Computed values

Q: What does PBEsol against the same mixture relaxed again give for TiSn$_2$O$_4$ (space group No. 135) (compare: mixture)?
A: The E(compound) − E(competing-phase mixture) in PBEsol is -7 meV/atom.

Q: What does PBEsol against the same mixture relaxed again give for Zr$_6$CoAl$_2$ (space group No. 189) (compare: mixture)?
A: The E(compound) − E(competing-phase mixture) in PBEsol is -15 meV/atom.

Task: estimate the PBEsol against the same mixture relaxed again result for In2GeTe (space group I-42d) (compare: mixture).
Answer: E(compound) − E(competing-phase mixture) in PBEsol 42 meV/atom

Task: estimate the PBEsol against the same mixture relaxed again result for Li$_8$Ag$_5$ gamma-brass (compare: mixture).
Answer: E(compound) − E(competing-phase mixture) in PBEsol -6 meV/atom

Task: estimate the PBEsol against the same mixture relaxed again result for Ba3Ge5 (space group Cmcm) (compare: mixture).
Answer: E(compound) − E(competing-phase mixture) in PBEsol -27 meV/atom

Task: estimate the PBEsol against the same mixture relaxed again result for Ca$_3$Rh$_4$Ga$_4$ (space group No. 217) (compare: mixture).
Answer: E(compound) − E(competing-phase mixture) in PBEsol 32 meV/atom

Q: What does PBEsol against the same mixture relaxed again give for La$_3$Ni$_4$Si$_4$ (space group No. 71) (compare: mixture)?
A: The E(compound) − E(competing-phase mixture) in PBEsol is 6 meV/atom.

Task: estimate the PBEsol against the same mixture relaxed again result for BaPd2P4 (space group I4/mmm) (compare: mixture).
Answer: E(compound) − E(competing-phase mixture) in PBEsol 0.0 meV/atom

Task: estimate the PBEsol against the same mixture relaxed again result for CaIrCu (space group Imma) (compare: mixture).
Answer: E(compound) − E(competing-phase mixture) in PBEsol 3 meV/atom